ωB97X-D3(BJ) predicts that gaseous ZrH(iPr)3⁺ (doublet, rearranged, cation of: hydridotriisopropylzirconium) has a q_Hirshfeld(Zr) of 0.49 e and a spin population (Hirshfeld) of the zirconium atom of 0.11.